Computed values

We ran r2SCAN on HSE06 geometries on a substitutional Co impurity in Ge (at the measured lattice, charge 0, spin 1/2, about C3v symmetry, nucleus: Ge with 1 Co at 2.35 Å and 3 Ge at 2.45 Å, 2.35 Å from the atom with the most spin) (remark: may be spin-contaminated; the isotropic part lacks core polarization) and found that its isotropic ⁷³Ge hyperfine constant is -42.7 MHz and its ⁷³Ge dipolar hyperfine constant T (A∥ = a_iso + 2T) is -0.73 MHz.
We ran PBEsol on HSE06 geometries on a Cu-on-Ge substitution in rutile GeO2 (space group P4_2/mnm) (charge -2, spin 1/2, about C2h symmetry, nucleus: Ge with 6 O at 1.80 to 1.93 Å, 2.83 Å from the atom with the most spin, mean of 2 alike) (remark: the isotropic part lacks core polarization) and found that its isotropic ⁷³Ge hyperfine constant is 6.00 MHz and its ⁷³Ge dipolar hyperfine constant T (A∥ = a_iso + 2T) is 0.16 MHz.